Pd<sub>2</sub>La<sub>2</sub>O<sub>5</sub> [P4<sub>2</sub>/m] by r2SCAN meta-GGA => electrons per atom (filled shells, O 2p) 4.8, band centre from the valence band top (filled shells, O 2p) -3.13 eV